Simulation summary

Task: estimate the MVS result for a (010)-oriented film of Ti-Co-Al compound TiCoAl4 (thickness: approx. 10 Å, indexing: ordered cell, substitution: Pt for outermost Al).
Answer: work function 4.4 eV

Task: estimate the DFT-PBEsol result for an In3NSb2(100) slab in I-4m2, tetragonal (slab thickness = 8.4 Å).
Answer: work function 4.3 eV

Task: estimate the DFT-r2SCAN result for the (010) face of Nb-Ru-Cu-Al compound NbRu4CuAl4 in Amm2, orthorhombic (slab thickness = 8.4 Å).
Answer: work function 4.8 eV

Q: What does HSEsol give for a (100) film of Fe3Ir8 (about 8 Å thick ({510} on the underlying cubic axes)) (remark: doubtful)?
A: The work function is 5.1 eV.

Task: estimate the DFT-PBEsol result for a (11-20) film of PtPdNi2 (about 8 Å thick, with Fe for the outermost Pd).
Answer: work function 4.7 eV

Task: estimate the DFT-PBEsol result for a (0001)-oriented film of Co (thickness ≈ 15 Å, Cu substituted for the outermost Co).
Answer: work function 4.9 eV

Q: What does optPBE-vdW give for the (10-10) face of Ba-Ca compound BaCa6 in R-3, rhombohedral (slab thickness = 9.5 Å)?
A: The work function is 2.8 eV.

Q: What does DFT (LDA) give for the (110) surface of Sc3RhNi2 in P4/mmm (4.4 Å film)?
A: The work function is 3.1 eV.

Q: What does SCAN+rVV10 give for the (11-20) face of Ba-Pt compound BaPt in P6_3/mmc, hexagonal (slab thickness = 12.5 Å)?
A: The work function is 2.6 eV.

Q: What does DFT-HSE06 give for a (110)-oriented film of La-Pt compound LaPt (thickness ≈ 13 Å)?
A: The work function is 3.1 eV.

Q: What does vdW-DF-C09 give for a sheet of Zr2TaS6 in C2/m (1 layer) (remark: doubtful)?
A: The work function is 5.4 eV.

Task: estimate the DFT-HSE06 result for the (110) surface of BaInP in P4/nmm (9.6 Å film).
Answer: work function 3.5 eV

Task: estimate the DFT-PBEsol result for a (010)-oriented film of Sr-Ag-In compound SrAg2In5 (thickness: approx. 12 Å, indexing: ordered cell, substitution: Tl for outermost In).
Answer: work function 3.8 eV

Q: What does BLYP give for the (110) face of Ti-Ta-Nb-Ir compound TiTaNbIr in F-43m, cubic (slab thickness = 6.7 Å)?
A: The work function is 4.1 eV.

Q: What does SG4 give for the (010) surface of HfNbCoSi2 in C2/m (7.6 Å film)?
A: The work function is 4.3 eV.

Q: What does DFT-PBEsol give for the (10-10) surface of Sc6PtSe2 in P-62m (12.9 Å film)?
A: The work function is 3.3 eV.

Q: What does DFT-r2SCAN give for the (110) face of Ti-Nb-Ru compound Ti4NbRu5 in P4/mmm, tetragonal (slab thickness = 4.3 Å)?
A: The work function is 4.4 eV.

Task: estimate the DFT-PBEsol result for a (001)-oriented film of Ca-Pd-Sn compound CaPd2Sn (thickness: approx. 11 Å, indexing: ordered cell, substitution: Mg for outermost Ca).
Answer: work function 4.0 eV

Q: What does DFT-r2SCAN give for a LaYPS(11-20) slab in R3m, rhombohedral (slab thickness = 4.0 Å)?
A: The work function is 2.4 eV.

Task: estimate the DFT-PBEsol result for the (100) face of Fe-Ga-Al compound Fe6Ga2Al in C2/m, monoclinic (slab thickness = 3.9 Å) (remark: doubtful: the cells may differ in a second way, such as a distortion that only some of them made, so their differences needn't come from the stated change).
Answer: work function 3.8 eV

Task: estimate the r²SCAN+rVV10 result for Cl substituting for Te (site 1 of 3) in a sheet of W2SeTe3 (1 in 18) (remark: doubtful).
Answer: work function 3.5 eV

Q: What does DFT (LDA) give for a (010)-oriented film of Al-Cu compound Al2Cu (film thickness ~8 Å, {110}-oriented with respect to the parent cubic axes)?
A: The work function is 4.4 eV.

Q: What does DFT-PBEsol give for the (11-20) face of Nb-Ir-Co compound NbIrCo in P6_3/mmc, hexagonal (slab thickness = 8.4 Å)?
A: The work function is 4.7 eV.

Task: estimate the r²SCAN+SOC result for the (001) face of Zr-Pt-Ga compound ZrPtGa2 in Pnma, orthorhombic (slab thickness = 9.8 Å).
Answer: work function 4.0 eV

Task: estimate the MGGAC result for the (110) face of Ta-V-Fe compound Ta2VFe in P4/mmm, tetragonal (slab thickness = 6.5 Å) (remark: doubtful).
Answer: work function 4.7 eV

Q: What does BLYP give for the (10-10) face of Cr-Mn compound Cr2Mn in P-3m1, trigonal (slab thickness = 10.2 Å)?
A: The work function is 3.9 eV.

Task: estimate the DFT-PBEsol result for the (110) surface of Zr3ZnIn2 in P4/mmm (6.5 Å film).
Answer: work function 3.8 eV

Q: What does DFT-r2SCAN give for the (010) surface of Pd3Au2Al in Cmmm (18.6 Å film)?
A: The work function is 4.9 eV.

Task: estimate the DFT-HSE06 result for the (0001) face of Pd-Au-Zn compound PdAu2Zn2 in R-3m, rhombohedral (slab thickness = 9.5 Å) (remark: doubtful).
Answer: work function 4.4 eV

Q: What does DFT-PBEsol give for the (100) face of Sr-Mg-Pt-Ga compound SrMgPtGa2 in Imm2, orthorhombic (slab thickness = 8.7 Å)?
A: The work function is 3.7 eV.

Q: What does DFT-PBEsol give for the (11-20) face of RbTmO2 (rubidium thulium oxide) in R-3m, rhombohedral (slab thickness = 3.4 Å)?
A: The work function is 2.9 eV.

Task: estimate the r²SCAN+SOC result for the (110) face of V-Mo compound V2Mo in I4/mmm, tetragonal (slab thickness = 8.5 Å).
Answer: work function 4.7 eV